First-principles data

gaseous MoCl4I, name: tetrachloroiodomolybdenum by binary-encounter-Bethe (BEB) theory on Hartree-Fock orbitals with an ωB97M-V threshold (remark: not checked against measurements; its ionization threshold is unsure; Hartree-Fock's electronic state may differ from DFT's) => electron-impact TICS at 70 eV 20.3 Å², electron-impact TICS at 100 eV 19.5 Å², electron-impact TICS at 200 eV 15.1 Å², electron-impact TICS at 500 eV 8.66 Å², electron-impact TICS at 1000 eV 5.21 Å²
reaction C2H6* → 2 CH3* on Si-terminated hexagonal MoSi2(10-11) by harmonic transition-state theory on RPBE//rev-vdW-DF2 (remark: only an estimate, as no saddle converged; the reactant is unbound in this method, so this means little) => lg(k_fwd/s⁻¹) at 200 °C -12.8, lg(k_fwd/s⁻¹) at 300 °C -8.4, lg(k_fwd/s⁻¹) at 400 °C -5.2
coincidence interface of Al-terminated θ-CuAl2(001) with O-terminated α-quartz SiO2(0001), surface cell ratio 3:5, misorientation 15°, ε1 = 3.5% and ε2 = -0.4% in SiO2 by r2SCAN+rVV10 (remark: not checked against measurements; an idealized interface; the partner is strained, as a thick film wouldn't be; a lower structure may exist; the partner has distorted; the bare oxygen-rich face may have a lower form) => W_sep for cleavage within the CuAl2, interfacial CuAl2 layer left on the interface 2.76 J/m2
single Ga adatom on suspended graphene with a six-atom vacancy formed by removing one hexagonal ring, as-landed position, N_sheet = 66 with PBC by r2SCAN+rVV10 => φ on the metal-atom side 4.36 eV
amorphous InGaZnO4 with a low mass density of 5.24 g cm⁻³, O atom (neighbours Ga at 2.00 Å (which has 5 O), Zn at 2.03 Å (5 O), Zn at 2.08 Å (4 O), In at 2.10 Å (4 O); 2.91 Å from the defect) at an O vacancy (charge +2; the missing O was bonded to 1 In, 1 Ga and 1 Zn; nearest metals In at 2.6 Å, Zn at 2.9 Å and Zn at 3.4 Å) by LAK with a full core hole on r2SCAN geometries (remark: such values missed their lab check; a learned potential made the glass; includes a lasting rearrangement of the glass) => defect-induced shift of the same atom's O K-edge onset -1.58 eV, O K-edge absorption centroid shift relative to the same atom without the defect -0.34 eV
Ta(CH3)I4* + H* -> TaI4* + CH4* step on the Al-terminated Al3Ta(110) slab by harmonic transition-state theory on optB88-vdW//rev-vdW-DF2 (remark: the same calculation in rev-vdW-DF2 missed its lab check on barriers) => log10(k_f/s⁻¹) at 200 °C, per site at unit coverages 5.2, log10(k_f/s⁻¹) at 300 °C, per site at unit coverages 6.6, log10(k_f/s⁻¹) at 400 °C, per site at unit coverages 7.6, log10(k_rev/s⁻¹) at 300 °C, per site at unit coverages -8.7
*AlHI → *AlI + *H on the Al/Co-terminated CoAl(110) facet by harmonic transition-state theory on optB88-vdW//rev-vdW-DF2 (remark: the same calculation in rev-vdW-DF2 missed its lab check on barriers) => log10(k_rev/s⁻¹) at 300 °C, per site at unit coverages 11.7
reaction Ti(N(CH3)2)2Cl2* → Ti(N(CH3)2)2Cl* + Cl* on N/Ti-terminated TiN(100) by rev-vdW-DF2 (remark: this method puts whole depositions too far uphill) => reaction energy with each species adsorbed separately 0.94 eV